Computed values

formula & symmetry & system & theory & remark & result \\
\hline
Heusler Mn$_{2}$VAl & - & - & PBEsol+DMFT & - & largest lasting moment of a d shell in the paramagnet 0.858 μB; largest instantaneous moment of a d shell 2.123 μB; mass enhancement of the quasiparticles 1.964 \\
Ba$_{2}$IrRhNb$_{2}$F$_{2}$ & P$\bar{4}$m2, no. 115 & - & PBEsol+DMFT & - & largest lasting moment of a d shell in the paramagnet 0.552 μB; largest instantaneous moment of a d shell 1.815 μB; mass enhancement of the quasiparticles 1.478 \\
MoBO4 & I-4 & on the lattice of CrBO4 & PBEsol+DMFT & - & largest lasting moment of a d shell in the paramagnet 0.870 μB; largest instantaneous moment of a d shell 1.656 μB \\
V$_{7}$Ni & I4/mmm, no. 139 & - & PBEsol+DMFT & - & largest lasting moment of a d shell in the paramagnet 0.260 μB; largest instantaneous moment of a d shell 1.918 μB; mass enhancement of the quasiparticles 1.305 \\
Hf$_{5}$Mn$_{4}$Ru & P4/mmm, no. 123 & - & PBEsol+DMFT & - & largest lasting moment of a d shell in the paramagnet 0.722 μB; largest instantaneous moment of a d shell 2.011 μB; mass enhancement of the quasiparticles 1.544 \\
Ti3Co3RuAl & C2221 & +6.75% shear strain between [100] and [010] & PBEsol+DMFT & - & largest lasting moment of a d shell in the paramagnet 0.358 μB; largest instantaneous moment of a d shell 1.591 μB; mass enhancement of the quasiparticles 1.489 \\
TiP & I41md & - & PBEsol+DMFT & - & largest lasting moment of a d shell in the paramagnet 0.236 μB; largest instantaneous moment of a d shell 1.610 μB; mass enhancement of the quasiparticles 1.218 \\
Mn$_{2}$Co$_{3}$In & Cmmm, no. 65 & - & PBEsol+DMFT & - & largest lasting moment of a d shell in the paramagnet 3.316 μB; largest instantaneous moment of a d shell 3.523 μB \\
MnAl$_{2}$GeO$_{6}$ & R3, no. 146 & in the MnAl$_{2}$SnO$_{6}$ lattice & PBEsol+DMFT & - & largest lasting moment of a d shell in the paramagnet 4.854 μB; largest instantaneous moment of a d shell 4.868 μB \\
TiTa$_{2}$Mo & P4/mmm, no. 123 & - & PBEsol+DMFT & - & largest lasting moment of a d shell in the paramagnet 0.237 μB; largest instantaneous moment of a d shell 1.700 μB; mass enhancement of the quasiparticles 1.104 \\
Ni$_{2}$Se$_{3}$ & R$\bar{3}$m, no. 166 & - & PBEsol+DMFT & - & largest lasting moment of a d shell in the paramagnet 0.072 μB; largest instantaneous moment of a d shell 1.087 μB; mass enhancement of the quasiparticles 1.204 \\
BaAg2MnO4 & I222 & - & PBEsol+DMFT & - & largest lasting moment of a d shell in the paramagnet 2.907 μB; largest instantaneous moment of a d shell 3.129 μB \\
Co$_{2}$Pt$_{2}$Ni$_{3}$ & C2/m, no. 12 & +1.6% strain applied along the [010] axis & PBEsol+DMFT & - & largest lasting moment of a d shell in the paramagnet 1.203 μB; largest instantaneous moment of a d shell 1.757 μB; mass enhancement of the quasiparticles 2.415 \\
γ-Ti$_{3}$O$_{5}$ & - & -3.6% strain applied along the [100] axis & PBEsol+DMFT & - & largest lasting moment of a d shell in the paramagnet 0.598 μB; largest instantaneous moment of a d shell 1.396 μB; mass enhancement of the quasiparticles 1.744 \\
Mo$_{2}$WGe$_{2}$ & P4/mbm, no. 127 & - & PBEsol+DMFT & - & largest lasting moment of a d shell in the paramagnet 0.125 μB; largest instantaneous moment of a d shell 1.752 μB; mass enhancement of the quasiparticles 1.092 \\
TiV3Cr8 & P-4m2 & - & PBEsol+DMFT & - & largest lasting moment of a d shell in the paramagnet 0.265 μB; largest instantaneous moment of a d shell 1.956 μB; mass enhancement of the quasiparticles 1.270 \\
SrNiP$_{6}$ & C2/m, no. 12 & - & PBEsol+DMFT & - & largest lasting moment of a d shell in the paramagnet 0.000 μB; largest instantaneous moment of a d shell 0.928 μB \\
HfPdMn & I4mm, no. 107 & - & PBEsol+DMFT & - & largest lasting moment of a d shell in the paramagnet 3.140 μB; largest instantaneous moment of a d shell 3.380 μB \\
Sc$_{4}$Ni$_{3}$In & R$\bar{3}$m, no. 166 & in the Sc$_{4}$Pd$_{3}$In lattice & PBEsol+DMFT & - & largest lasting moment of a d shell in the paramagnet 0.111 μB; largest instantaneous moment of a d shell 1.025 μB; mass enhancement of the quasiparticles 1.212 \\
Y2CoNi & P4/mmm & - & PBEsol+DMFT & - & largest lasting moment of a d shell in the paramagnet 0.589 μB; largest instantaneous moment of a d shell 1.540 μB; mass enhancement of the quasiparticles 1.909 \\
Mn2Fe3Ga4 & P-3m1 & at 12 GPa & PBEsol+DMFT & - & largest lasting moment of a d shell in the paramagnet 2.372 μB; largest instantaneous moment of a d shell 2.845 μB \\
Ba2TiTaO6 & Fm-3m & - & PBEsol+DMFT & - & largest lasting moment of a d shell in the paramagnet 0.376 μB; largest instantaneous moment of a d shell 1.308 μB; mass enhancement of the quasiparticles 1.608 \\
Mo$_{2}$VTe$_{6}$ & C2/m, no. 12 & - & PBEsol+DMFT & - & largest lasting moment of a d shell in the paramagnet 1.973 μB; largest instantaneous moment of a d shell 2.477 μB \\
Pd$_{2}$PtZn$_{2}$O$_{8}$ & C2/m, no. 12 & - & PBEsol+DMFT & - & largest lasting moment of a d shell in the paramagnet 0.054 μB; largest instantaneous moment of a d shell 1.108 μB \\
TiRhCoPb & R3m, no. 160 & - & PBEsol+DMFT & - & largest lasting moment of a d shell in the paramagnet 1.107 μB; largest instantaneous moment of a d shell 1.605 μB \\
Ca$_{3}$Fe$_{2}$O$_{4}$Cl$_{2}$ & I4/mmm, no. 139 & - & PBEsol+DMFT & - & largest lasting moment of a d shell in the paramagnet 3.771 μB; largest instantaneous moment of a d shell 3.813 μB \\
ZnPdLa2Sb2O2 & P-4m2 & - & PBEsol+DMFT & - & largest lasting moment of a d shell in the paramagnet 0.022 μB; largest instantaneous moment of a d shell 0.671 μB; mass enhancement of the quasiparticles 1.013 \\
CrCu$_{3}$ & I4/mmm, no. 139 & in the CrAu$_{3}$ lattice & PBEsol+DMFT & - & largest lasting moment of a d shell in the paramagnet 4.545 μB; largest instantaneous moment of a d shell 4.599 μB \\
WCrSi$_{4}$C$_{6}$ & P3m1, no. 156 & (0001) in-plane biaxial strain of +2.4% & PBEsol+DMFT & - & largest lasting moment of a d shell in the paramagnet 1.797 μB; largest instantaneous moment of a d shell 2.432 μB \\
Zr2Mo2CN3 & Imm2 & +1% uniaxial strain along [010], other dimensions held & PBEsol+DMFT & - & largest lasting moment of a d shell in the paramagnet 0.198 μB; largest instantaneous moment of a d shell 1.721 μB; mass enhancement of the quasiparticles 1.174 \\
Pd$_{3}$In$_{2}$Sn$_{3}$ & R$\bar{3}$m, no. 166 & - & PBEsol+DMFT & - & largest lasting moment of a d shell in the paramagnet 0.015 μB; largest instantaneous moment of a d shell 0.658 μB; mass enhancement of the quasiparticles 1.008 \\
MnFe$_{6}$ & C2/m, no. 12 & +3% strain along the [010] axis, no transverse cell relaxation & PBEsol+DMFT & not the ground state & largest lasting moment of a d shell in the paramagnet 0.759 μB; largest instantaneous moment of a d shell 2.192 μB; mass enhancement of the quasiparticles 2.025 \\